According to r2SCAN, cubic AlAs in #216 (compression ∥ [100], all other σ_ij = 0) has a shortest Al–As bond length at peak stress among bonds present in the unstrained crystal of 2.46 Å and a longest Al-As distance at maximum stress among pairs that are neighbours in the undeformed lattice of 2.46 Å.